Computed values

With LAK + Landauer transport, we obtain for O interstitial at the asymmetric Σ33 (-2 -13 5)/(-3 -3 2) grain boundary in bcc Mo (misorientation angle 33.6°) (site at rank 28 of 90 in descending stability according to a machine-learned interatomic potential, solute atoms per area 0.72 nm⁻²) (remark: the same calculation in r2SCAN missed its lab check on pure metals' clean boundaries) a solute-induced increase in specific grain boundary resistance of 0.038 fΩ m², an ASR (area-specific resistance) of 0.925 fΩ m², a R̄ (incident from (-2 -13 5) grain) of 52.3 %, a R̄ (incident from (-3 -3 2) grain) of 51.8 % and a ballistic Landauer conductance per unit area of 0.5625 ×10¹⁵ S/m².